* O-vacancy defect near the interface of an amorphous HfO₂ film on amorphous InGa₃Zn₂O₈, 1.0 Å from interface 1 in a-HfO₂, coordinated by 3 Hf: hybrid DFT (HSE06) (remark: one site in one model; one charge is only metastable; this method missed its lab check; includes rebonding) vertical charge transition level above the VBM of amorphous InGa₃Zn₂O₈ (charge 0 → +1) 2.80 eV, structural relaxation energy after vertical charging, q = 0 to q = +1 1.14 eV, offset ΔQ of the potential energy minima in the configuration coordinate diagram, +1/0 11.9 amu^½ Å
* O interstitial near the amorphous Al₂O₃/amorphous InGa₃Zn₂O₈ interface, 0.9 Å into the amorphous InGa3Zn2O8 from interface 2, bonded to 1 Al + 1 Ga + 1 O at charge +2, bonded to 1 Ga + 1 In + 1 Zn at charge -2: hybrid DFT (HSE06) (remark: one site in one model; a metastable level; the glass itself may hold the carrier; this method missed its lab check; includes rebonding) vertical charge transition level above the VBM of amorphous InGa₃Zn₂O₈ (charge +1 → 0) 2.65 eV, structural relaxation energy after vertical charging, q = +1 to q = 0 1.99 eV, offset ΔQ of the potential energy minima in the configuration coordinate diagram, +1/0 12.6 amu^½ Å